Simulation summary

r²SCAN gives Sc5Ni2Pd in I4/mcm, #140 a DOS at E_F of 0.87 per eV per atom.
r²SCAN gives TiGa6 in P63/mmc, #194 a Ti-3d N(E_F) per eV per Ti atom of 0.83, a Ga-4s N(E_F) per eV per Ga atom of 0.072 and a Ga-4p N(E_F) per eV per Ga atom of 0.22.
r²SCAN gives LaAu4Zn2 in I4/mmm a small-sphere absorption in water over the 400–700 nm range of 17 μm²/μm³ and a small-sphere absorption in water over the 700–1350 nm range of 5.5 μm²/μm³.
r²SCAN gives Sc4C3 in I-43d a K/μ of 1.69, a longitudinal speed of sound of 7.44 km s⁻¹, a shear wave velocity of 4.28 km s⁻¹, a mean acoustic wave velocity of 4.75 km s⁻¹, a Debye temperature θ_D of 596 K and a minimum lattice thermal conductivity κ_min of 1.6 W/mK.